{"formula": "yttrium substituting for gallium at the 180-degree domain wall on (21-30) in wurtzite GaN", "case": "an IDB* with a kink every 2½ cells, whose step moves those kinks, charge 0, one defect per 87 Å² of wall", "xc": "r2SCAN+rVV10", "minimum Y bond length at the lowest-energy domain-wall site [Å]": 2.17, "Bader atomic charge of Y in the minimum-energy configuration at the domain wall [e]": 2.00, "distance from Y to its nearest bonded neighbour in the preferred domain [Å]": 2.18, "Bader charge on Y in the energetically favoured domain [e]": 2.00}
{"formula": "monoclinic InGaZnO4", "sg": "#10", "case": "Zr incorporated on the Ga sublattice, Ga and Zn ordered in rows, charge +1", "xc": "r2SCAN", "mean Bader charge on 4 O atoms at 2.0 Å from the defect centre [e]": -1.31, "Bader partial charge q on one oxygen atom lying 2.2 Å from the defect center [e]": -1.34, "Bader partial charge q on one gallium atom lying 3.2 Å from the defect center [e]": 1.91, "mean Bader charge on 2 Zn atoms at 3.3 Å from the defect centre [e]": 1.32, "mean Bader charge on 2 Ga atoms at 3.4 Å from the defect centre [e]": 1.93, "mean Bader charge on 4 Zn atoms at 3.4 Å from the defect centre [e]": 1.33}
{"formula": "gas-phase abstraction Ru(CH2CHCHCH2)(PhEt) + CH3 → Ru(cyclo[C(CHCH3)CHCHCHCHCH])(CH2CHCHCH2) + CH4", "case": "PhEt: ethylbenzene", "xc": "PBE0-D3(BJ)//ωB97X-D3(BJ)", "remark": "the same calculation in ωB97M-V missed its lab check on transition metals' reaction enthalpies", "enthalpy of reaction at 298 K [kJ mol⁻¹]": -68.5}
{"formula": "cubic RuTi", "sg": "#221", "case": "Cu diffusion by exchange with a vacancy, on Ru's site, paired with a vacancy of Ru", "xc": "optB86b-vdW on r2SCAN geometries", "remark": "the same calculation in r2SCAN missed its lab check; an upper bound", "activation energy of diffusion at a fixed vacancy concentration [eV]": 3.83}
{"formula": "the gas-phase dissociative ionization e⁻ + AlMe2(CH2SiMe3) → AlMe2⁺ + CH2SiMe3 + 2 e⁻", "xc": "r2SCAN-D4//ωB97X-D3(BJ)", "remark": "not checked against measurements", "thermochemical threshold at 0 K [eV]": 9.60}
{"formula": "initially bare Si0.5Ge0.5(100), with buckled dimers (p(2×2)), after adsorbing 13.1 Br per nm²", "case": "1.23 nm² cell", "xc": "r2SCAN+rVV10", "remark": "a rebuilt layer, which a real surface needn't reach; one random arrangement of the alloy", "number of broken back bonds per cell": 11}
{"formula": "tetragonal YAg2", "sg": "#139", "case": "r2SCAN structure", "xc": "r2SCAN", "ballistic-limit conductance per cross-sectional area, current crossing the (001) plane [×10¹⁵ S/m²]": 0.421, "ballistic-limit conductance per cross-sectional area, current crossing the (100) plane [×10¹⁵ S/m²]": 0.445, "ballistic-limit conductance per cross-sectional area, current crossing the (110) plane [×10¹⁵ S/m²]": 0.471, "ballistic-limit conductance per cross-sectional area, current crossing the (101) plane [×10¹⁵ S/m²]": 0.452, "ballistic-limit conductance per cross-sectional area, current crossing the (111) plane [×10¹⁵ S/m²]": 0.467}
{"formula": "the gas-phase dissociative electron attachment e⁻ + SiH(OSiH3) → SiH + SiH3O⁻", "xc": "PBE0-D3(BJ)//ωB97X-D3(BJ)", "remark": "not checked against measurements", "thermochemical threshold at 0 K [eV]": 2.02}